With transition-state theory with Eckart tunneling on r2SCAN-D4//ωB97X-D3(BJ), we obtain for the gas-phase protolysis MoO2Br2 + CH3C(O)OH → MoO2(CH3C(O)O)Br + HBr (remark: the same calculation in ωB97M-V missed its lab check on rates) a log10 rate constant (cm3 molecule-1 s-1, 100 °C, high-P limit) of -18.9, a log10 rate constant (cm3 molecule-1 s-1, 200 °C, high-P limit) of -18.1, a log10 rate constant (cm3 molecule-1 s-1, 300 °C, high-P limit) of -17.5 and a log10 rate constant (cm3 molecule-1 s-1, 400 °C, high-P limit) of -17.1.
Calculations on the gas-phase formation of W(CH3)4Br and Al(CH3)2Br from W(CH3)3Br2 and Al(CH3)3 via ligand exchange with transition-state theory with Eckart tunneling on r2SCAN-D4//ωB97X-D3(BJ) (remark: not checked against measurements; overstated, as the saddle lies below the reactants; strong spin-orbit coupling is left out) yield a log10 rate constant (cm3 molecule-1 s-1, 100 °C, high-P limit) of -15.1, a log10 rate constant (cm3 molecule-1 s-1, 200 °C, high-P limit) of -15.1, a log10 rate constant (cm3 molecule-1 s-1, 300 °C, high-P limit) of -15.1 and a log10 rate constant (cm3 molecule-1 s-1, 400 °C, high-P limit) of -15.0.
With transition-state theory with Eckart tunneling on PBE0-D3(BJ)//ωB97X-D3(BJ), we obtain for the gas-phase abstraction Pt(CH3)2(cod) + Br → Pt(cyclo[CH2CH2CHCHCH2CHCHCH])(CH3)2 + HBr (cod: 1,5-cyclooctadiene) (remark: not checked against measurements) a log10 rate constant (cm3 molecule-1 s-1, 100 °C, high-P limit) of -9.6, a log10 rate constant (cm3 molecule-1 s-1, 200 °C, high-P limit) of -9.8, a log10 rate constant (cm3 molecule-1 s-1, 300 °C, high-P limit) of -10.0 and a log10 rate constant (cm3 molecule-1 s-1, 400 °C, high-P limit) of -10.1.
Calculations on the gas-phase protolysis In(CH3)(OH)2 + H2O → In(OH)3 + CH4 with transition-state theory with Eckart tunneling on PBE0-D3(BJ)//ωB97X-D3(BJ) (remark: the same calculation in ωB97M-V missed its lab check on rates) yield a log10 rate constant (cm3 molecule-1 s-1, 100 °C, high-P limit) of -23.3, a log10 rate constant (cm3 molecule-1 s-1, 200 °C, high-P limit) of -21.3, a log10 rate constant (cm3 molecule-1 s-1, 300 °C, high-P limit) of -19.9 and a log10 rate constant (cm3 molecule-1 s-1, 400 °C, high-P limit) of -18.9.
Calculations on the gas-phase ligand exchange SiH(N(CH3)2)3 + Al(CH3)3 → SiH(CH3)(N(CH3)2)2 + Al(N(CH3)2)(CH3)2 with transition-state theory with Eckart tunneling on PW6B95-D3(BJ)//ωB97X-D3(BJ) (remark: not checked against measurements; a lower saddle may exist) yield a log10 rate constant (cm3 molecule-1 s-1, 100 °C, high-P limit) of -20.7, a log10 rate constant (cm3 molecule-1 s-1, 200 °C, high-P limit) of -19.8, a log10 rate constant (cm3 molecule-1 s-1, 300 °C, high-P limit) of -19.1 and a log10 rate constant (cm3 molecule-1 s-1, 400 °C, high-P limit) of -18.6.
With transition-state theory with Eckart tunneling on r2SCAN-D4//ωB97X-D3(BJ), we obtain for the homogeneous gas reaction in which RhH(PF3)3 oxidatively adds CH4 to afford RhH2(CH3)(PF3)3 (remark: the same calculation in ωB97M-V missed its lab check on rates; may be far slower at low pressure) a log10 rate constant (cm3 molecule-1 s-1, 100 °C, high-P limit) of -23.1, a log10 rate constant (cm3 molecule-1 s-1, 200 °C, high-P limit) of -20.9, a log10 rate constant (cm3 molecule-1 s-1, 300 °C, high-P limit) of -19.4 and a log10 rate constant (cm3 molecule-1 s-1, 400 °C, high-P limit) of -18.4.
Calculations on the gas-phase formation of SiCl2I2 and HCl from SiCl3I and HI by protonolysis with transition-state theory with Eckart tunneling on PW6B95-D3(BJ)//ωB97X-D3(BJ) (remark: the same calculation in ωB97M-V missed its lab check on rates) yield a log10 rate constant (cm3 molecule-1 s-1, 100 °C, high-P limit) of -36.7, a log10 rate constant (cm3 molecule-1 s-1, 200 °C, high-P limit) of -31.7, a log10 rate constant (cm3 molecule-1 s-1, 300 °C, high-P limit) of -28.4 and a log10 rate constant (cm3 molecule-1 s-1, 400 °C, high-P limit) of -26.1.
With transition-state theory with Eckart tunneling on r2SCAN-D4//ωB97X-D3(BJ), we obtain for the gas-phase oxidative addition Rh(EtCp)(CO) + CH3CH2I → Rh(C2H5)(EtCp)I(CO) (remark: the same calculation in ωB97M-V missed its lab check on rates; overstated, as the saddle lies below the reactants; may be far slower at low pressure; backside and radical paths weren't searched) a log10 rate constant (cm3 molecule-1 s-1, 100 °C, high-P limit) of -10.3, a log10 rate constant (cm3 molecule-1 s-1, 200 °C, high-P limit) of -11.4, a log10 rate constant (cm3 molecule-1 s-1, 300 °C, high-P limit) of -12.2 and a log10 rate constant (cm3 molecule-1 s-1, 400 °C, high-P limit) of -12.7.
Calculations on the gas-phase protolysis BF2CH3 + HF → BF3 + CH4 with transition-state theory with Eckart tunneling on ωB97M-V//ωB97X-D3(BJ) (remark: this method missed its lab check on rates) yield a log10 rate constant (cm3 molecule-1 s-1, 100 °C, high-P limit) of -28.3, a log10 rate constant (cm3 molecule-1 s-1, 200 °C, high-P limit) of -25.3, a log10 rate constant (cm3 molecule-1 s-1, 300 °C, high-P limit) of -23.3 and a log10 rate constant (cm3 molecule-1 s-1, 400 °C, high-P limit) of -21.9.
Calculations on the gas-phase protolysis Al(CH3CH(CH3)O)(CH3)2 + CH3SH → Al(CH3S)(CH3)2 + CH3CH(CH3)OH with transition-state theory with Eckart tunneling on PW6B95-D3(BJ)//ωB97X-D3(BJ) (remark: the same calculation in ωB97M-V missed its lab check on rates; overstated, as the saddle lies below the reactants) yield a log10 rate constant (cm3 molecule-1 s-1, 100 °C, high-P limit) of -13.8, a log10 rate constant (cm3 molecule-1 s-1, 200 °C, high-P limit) of -13.5, a log10 rate constant (cm3 molecule-1 s-1, 300 °C, high-P limit) of -13.8 and a log10 rate constant (cm3 molecule-1 s-1, 400 °C, high-P limit) of -13.9.
With transition-state theory with Eckart tunneling on PW6B95-D3(BJ)//ωB97X-D3(BJ), we obtain for the gas-phase protolysis W(OH)Br4 + H2O → W(OH)2Br3 + HBr (remark: the same calculation in ωB97M-V missed its lab check on rates; strong spin-orbit coupling is left out) a log10 rate constant (cm3 molecule-1 s-1, 100 °C, high-P limit) of -15.6, a log10 rate constant (cm3 molecule-1 s-1, 200 °C, high-P limit) of -15.2, a log10 rate constant (cm3 molecule-1 s-1, 300 °C, high-P limit) of -14.9 and a log10 rate constant (cm3 molecule-1 s-1, 400 °C, high-P limit) of -14.7.
Calculations on the gas-phase protolysis TaBr4F + HF → TaBr3F2 + HBr with transition-state theory with Eckart tunneling on PBE0-D3(BJ)//ωB97X-D3(BJ) (remark: the same calculation in ωB97M-V missed its lab check on rates) yield a log10 rate constant (cm3 molecule-1 s-1, 100 °C, high-P limit) of -13.0, a log10 rate constant (cm3 molecule-1 s-1, 200 °C, high-P limit) of -13.0, a log10 rate constant (cm3 molecule-1 s-1, 300 °C, high-P limit) of -12.9 and a log10 rate constant (cm3 molecule-1 s-1, 400 °C, high-P limit) of -12.9.